At the LAK level, Al on Zr's site in a stack of monoclinic ZrO2(010) between TiN(001) electrodes (2.4 Å from the electrode's outer plane at interface 1, at a site bonded to 1 N + 6 O, 9.2×10¹³ per cm²) (remark: one site in one model; not checked against measurements) shows a formation energy at the electrode's Fermi level (against fcc Al and hcp Zr) of 1.88 eV.
According to r²SCAN, interstitial O in a stack of amorphous HfO2 and amorphous SiO2 between TiN(001) electrodes with 1.7 more O per nm² (3.2 Å inside the electrode from interface 1 (with the amorphous HfO2), 8.6×10¹³ per cm²) (remark: one site in one model; not checked against measurements) has a formation energy at the electrode's Fermi level (against O2 molecules) of 1.53 eV.
According to r²SCAN, C on O's site in a stack of amorphous Al2O3 between Mo(110) electrodes (7.9 Å from the electrode's outer plane at interface 1, in the amorphous Al2O3, at a site bonded to 3 Al, 8.9×10¹³ per cm²) (remark: one site in one model; includes another atom's leaving its site; includes a wider rearrangement of the stack; not checked against measurements) has a formation energy at the electrode's Fermi level (against graphite and O2 molecules) of 7.81 eV.
According to GGA-PBEsol, interstitial H in a stack of amorphous HfO2 between TaN(001) electrodes (3.2 Å inside the electrode from interface 1, 8.0×10¹³ per cm²) (remark: one site in one model; includes a wider rearrangement of the stack; not checked against measurements) has a formation energy at the electrode's Fermi level (against H2 molecules) of 1.35 eV.
According to r²SCAN, V_O in TiN(001)/a-Al₂O₃/TiN(001) with 5.2×10¹⁴ cm⁻² extra O (within the amorphous Al₂O₃ layer, d = 7.6 Å from the electrode's outermost plane, interface 1, 3 Al neighbours, 8.6×10¹³ cm^-2) (remark: one site in one model; includes another atom's leaving its site; includes a wider rearrangement of the stack; a lone defect's would differ; not checked against measurements) has a formation energy at the electrode's Fermi level (against O2 molecules) of 3.74 eV, a scavenging energy to move this site's O into the electrode (negative if favourable) (between the electrode's inner atoms) of 5.23 eV, a scavenging energy to move this site's O into the electrode (negative if favourable) (in a vacancy of N that the electrode already has) of -1.13 eV and an energy to move this site's O to the nearer interface (negative if favourable) of 1.50 eV.
According to r²SCAN, substitutional Al_Ti in the a-HfO₂-based stack between TiN(111) electrodes, O excess 5.2 nm⁻² (outermost electrode layer at interface 1, site coordinated by 3 N + 3 O, 8.6×10¹³ cm⁻²) (remark: one site in one model; not checked against measurements) has a formation energy at the electrode's Fermi level (against fcc Al and hcp Ti) of 1.31 eV.
At the HSE06 level, O on N's site in a stack of orthorhombic Hf0.5Zr0.5O2 between TiN(111) electrodes with 5.6 more O per nm² (3.5 Å inside the electrode from interface 1, at a site bonded to 6 Ti, 6.3×10¹³ per cm²) (remark: one site in one model; run without spin; not checked against measurements) shows a formation energy at the electrode's Fermi level (against O2 molecules and N2 molecules) of -1.79 eV.
According to HSE06, N-for-C substitution in a monoclinic HfO₂(001) stack with Ti₃AlC(001) electrodes on both sides (at a depth of 2.1 Å into the electrode from interface 1, bonded to 6 Ti, 7.5×10¹³ cm⁻²) (remark: one site in one model; run without spin; not checked against measurements) has a formation energy at the electrode's Fermi level (against N2 molecules and graphite) of -1.70 eV.